[PBE] (11-20)-oriented NiAs-type chromium monotelluride surface, film thickness 4.0 Å (remark: doubtful): density of states within about 0.4 eV of the Fermi level = 0.696 states/eV per atom, spin polarisation near the Fermi level = 84.63 %
[r2SCAN+D3(BJ)] Al4Te2SeS [P3m1, No. 156], neutral aluminum-site vacancy (V_Al) (site 1 of 4), supercell size: 32 atoms, reference: pure elements (remark: doubtful: it includes the strain energy of another functional's geometry): formation energy = 1.85 eV
[LAK] Si5C3 [Pm, No. 6], neutral silicon-site vacancy (V_Si) (site 2 of 5), simulation box of 32 atoms: density of states within about 0.4 eV of the Fermi level = 0.169 states/eV per atom
[PBEsol] HfSnS4 [C2/m, No. 12]: density of states within about 0.2 eV of the Fermi level = 0.088 states/eV per atom
[r²SCAN] Th3In5 [Cmcm, No. 63], substitutional cadmium impurity at the indium site (Cd_In) (site 2 of 3), substituted fraction x = 1/20: substitution energy = 0.45 eV
[PBE] GeSc2Se2Te2 [Imm2], (010) surface, 8.7 Å film: ionization potential = 4.85 eV
[revTPSS] arsenic(III) selenide [C2/m, No. 12], sheet, layer number N = 1: electron affinity = 4.37 eV
[PBE] γ-cuprous bromide [F-43m, No. 216]: highest zone-centre vibration of the computed cell = 150.7 cm⁻¹